First-principles data

cubic NiP2 (#205), (001)-oriented surface, film 13.5 angstroms in thickness
functional: MACE-MPA-0 (machine-learned potential)
surface energy: 0.90 J/m2

Si4GeC3 (P-43m)
functional: GGA-PBE
density: 3.569 g cm⁻³
average nearest-neighbor distance ⟨dNN⟩: 2.004 Å
lattice parameter a: 4.685 Å
Ge–neighbour distance averaged over the 4 closest atoms: 2.216 Å
C–neighbour distance averaged over the 4 closest atoms: 1.974 Å

trigonal CdMg7S6Te2 (#156), Au on the Mg site (site 3 of 7), doped with 4.76% gold
functional: GGA-PBEsol
lattice parameter a: 4.120 Å
c-axis length: 27.24 Å
avg. dopant–NN distance (4 neighbors): 2.640 Å
change in cell volume per atom: -0.634 %

SnPtSe4 (Imma)
functional: GGA-PBE
E_form: -0.38 eV/atom

IrCoAl2, (110) film, about 8 Å thick, with Ti for the outermost Al
functional: GGA-PBE
average DOS within approximately ±0.2 eV of the Fermi level: 0.783 states/eV per atom

cubic InBTeF4 (#216), Br on the Te site, 1 out of 4
functional: GGA-PBE
remark: doubtful: the average over energy may be far from the value at the Fermi level itself, and can even change the other way
average DOS within approximately ±0.4 eV of the Fermi level: 0.138 states/eV per atom

rhombohedral In3GaN4 (#160), (11-20)-oriented surface, film 8.6 angstroms in thickness
functional: PET-MAD-S 1.6+D3(BJ) (machine-learned potential)
surface energy: 1.62 J/m2

GaAl3N4 (P3m1), (11-20) surface, 7.8 Å film
functional: GGA-PBEsol
electron affinity χ: 3.31 eV

tetragonal PdNiGaAl (#99), (110)-oriented surface, film 4.2 angstroms in thickness
functional: GGA-PBEsol
average nearest-neighbor distance ⟨dNN⟩: 2.470 Å
z_max − z_min of the slab's atomic positions: 2.274 Å
shortest interatomic distance: 2.418 Å

hexagonal SiGe (#187), Sb on the Si site (next to 4 Si), 1 out of 16
functional: optB88-vdW
remark: doubtful: it includes the strain energy of another functional's geometry
energy of substitution: 0.82 eV

rhombohedral CsRbH2 (#166), (11-20)-oriented surface, film 6.4 angstroms in thickness
functional: GGA-PBEsol
electron affinity χ: 1.15 eV

Ni2SiO4 spinel, Ga on the Si site, 1 out of 4
functional: MS2
total spin moment per cell: 15 μ_B
largest atomic spin magnetic moment: 1.646 μ_B

hexagonal Al2B2N2AsP (#187), Te on the P site, 1 out of 4
functional: SevenNet-0+D3(BJ) (machine-learned potential)
energy of substitution: 2.30 eV

4H-SiC (P63mc), (10-10) surface, 10.7 Å film, hydrogen-capped
functional: GGA-PBE
centre-to-centre vertical distance between the film's highest and lowest atoms other than hydrogen: 9.819 Å
d_min (non-H atoms only): 1.887 Å

tetragonal Al5P4As (#82), neutral antisite Al on the As sublattice, supercell size: 40 atoms, reference: pure elements
functional: GGA-PBEsol
remark: doubtful: it includes the strain energy of another functional's geometry
formation energy: 3.96 eV

orthorhombic ZrO2 (#62), (010)-oriented surface, film 6.0 angstroms in thickness
functional: rigid-ion Morse (force field)
surface energy: 0.96 J/m2
observed: ZrO2 (phase not stated): mean surface energy 0.6 J/m²

trigonal MgHgZnS3 (#156), (11-20)-oriented surface, film 4.0 angstroms in thickness
functional: HSE06@PBE
calculated direct band gap: 3.852 eV

rhombohedral Ga2CO (#160)
functional: GGA-PBE
average DOS within approximately ±0.4 eV of the Fermi level: 0.110 states/eV per atom

delta-TiH2 (#225), (111)-oriented surface, film 12.8 angstroms in thickness
functional: SevenNet-l3i5 (machine-learned potential)
surface energy: 0.83 J/m2

MnP2GeSe6 (C2), sheet, 1 layer
functional: DFT-LDA
ionization energy: 5.21 eV

stishovite (SiO2) (P42/mnm), (110) surface, 5.9 Å film
functional: GGA-PBE
remark: doubtful: it includes the strain energy of another functional's geometry
surface energy: 0.73 J/m2
observed: SiO2 (phase not stated): mean surface energy 0.307 J/m² (silica)

trigonal HfMoCN (#156), (11-20)-oriented surface, film 6.0 angstroms in thickness
functional: GGA-PBE
average nearest-neighbor distance ⟨dNN⟩: 2.080 Å
z_max − z_min of the slab's atomic positions: 4.628 Å
shortest interatomic distance: 1.986 Å

hexagonal In3N2As (#186), neutral missing N atom (site 2 of 2), supercell size: 36 atoms, reference: pure elements
functional: PET-MAD-S 1.6 (machine-learned potential)
formation energy: 1.30 eV

monoclinic Sn3Si (#8)
functional: GFN1-xTB (tight binding)
cell volume per atom: 30.7 A^3/atom